{"formula": "Ni2LiP2", "sg": "I4/mmm, No. 139", "case": "Al(Li), substitution level 1/5", "xc": "WC", "density of states within about 0.4 eV of the Fermi energy [states/eV per atom]": 0.476}
{"formula": "AlGa2Pt4Y", "sg": "R-3m, No. 166", "case": "Si(Al), substitution level 1/4", "xc": "r²SCAN", "density of states within about 0.4 eV of the Fermi energy [states/eV per atom]": 0.265}
{"formula": "Zr4HfN5", "sg": "I4/mmm, No. 139", "case": "Ti(Zr) (site 1 of 2), dopant: Ti, 25%", "xc": "BLYP", "density of states within about 0.4 eV of the Fermi energy [states/eV per atom]": 0.397}
{"formula": "NbCrCN", "sg": "P4/mmm, No. 123", "case": "H(N), substitution level 1/8", "xc": "HSE", "density of states within about 0.4 eV of the Fermi energy [states/eV per atom]": 0.251, "total spin moment ms of the cell [Bohr magnetons]": 0.001, "largest local magnetic moment (spin contribution) [Bohr magnetons]": 2.928}
{"formula": "In2ScS4", "sg": "Imma, No. 74", "case": "Cu(i)[0], supercell of 28 atoms", "xc": "r2SCAN+SOC", "density of states within about 0.4 eV of the Fermi energy [states/eV per atom]": 0.272}
{"formula": "Ta3Ti3GeSi2", "sg": "P-62m, No. 189", "xc": "HSE", "density of states within about 0.4 eV of the Fermi energy [states/eV per atom]": 0.548, "G_VRH [GPa]": 99.11, "isotropic Young's modulus in the Voigt–Reuss–Hill (VRH) scheme [GPa]": 253.7, "C11 [GPa]": 320.5, "C12 [GPa]": 114.7, "C13 [GPa]": 147.2}
{"formula": "Zr5ScN6", "sg": "C2/m, No. 12", "case": "O(N) (site 1 of 2), substitution level 1/18", "xc": "r²SCAN", "density of states within about 0.4 eV of the Fermi energy [states/eV per atom]": 0.306}
{"formula": "Sc2C", "sg": "P-3m1, No. 164", "case": "Sb(Sc), substitution level 1/18", "xc": "optB86b-vdW", "density of states within about 0.4 eV of the Fermi energy [states/eV per atom]": 0.795}
{"formula": "InNi4Pd", "sg": "F-43m, No. 216", "xc": "LDA", "density of states within about 0.4 eV of the Fermi energy [states/eV per atom]": 1.099}
{"formula": "AgMg2Ca3", "sg": "P4/mmm, No. 123", "case": "Mg(Ag)[0], supercell of 24 atoms", "xc": "GGA-PBEsol", "density of states within about 0.4 eV of the Fermi energy [states/eV per atom]": 0.799}
{"formula": "TaNb4TiC6", "sg": "P1, No. 1", "case": "Va(C)[0] (next to 5 Nb and 1 Ta), supercell of 36 atoms", "xc": "HSE", "density of states within about 0.4 eV of the Fermi energy [states/eV per atom]": 0.273}
{"formula": "TiPtAuCu", "sg": "I-4m2", "case": "neutral Au vacancy, 32-atom cell", "xc": "GGA-PBEsol", "density of states within about 0.4 eV of the Fermi energy [states/eV per atom]": 0.645}